Within PBEsol, lead metaantimonate (P$\bar{3}$1m) (remark: doubtful) is found to have a birefringence (extraordinary less ordinary index) of -0.043. BST 50/50 (P4mm) (+1.6% biaxial strain in the (001) plane) was studied in PBEsol (remark: doubtful), where its birefringence (extraordinary less ordinary index) equals 0.002. cubic sodium tetraselenoantimonate was studied in LDA, where its birefringence (extraordinary less ordinary index) equals 0.000.